First-principles data

compound & symmetry & case & method & remark & gallium-69 contact hyperfine constant [MHz] & b(⁶⁹Ga) (axial hf term, A∥ = a + 2b) [MHz] \\
\hline
wurtzite GaN & P63mc & vacancy of N, charge 0, spin 1/2, about Cs symmetry, nucleus: Ga with 3 N at 1.94 to 2.00 Å, 2.96 Å from the atom with the most spin & HSE & the isotropic part lacks core polarization & 653 & 28.4 \\
monoclinic Ga2O3 & - & substitutional phosphorus impurity at the oxygen site, charge 0, spin 1/2, on the O site with 3 Ga at a mean 1.91 Å, about Cs symmetry, nucleus: Ga with 5 O at 1.95 to 2.18 Å and 1 P at 2.27 Å, 2.27 Å from the atom with the most spin, mean of 2 alike & r2SCAN on HSE06 geometries & this charge is never the stable one; the isotropic part lacks core polarization; in a test radical the isotropic part was over 25% off the all-electron value & 24.4 & 5.30 \\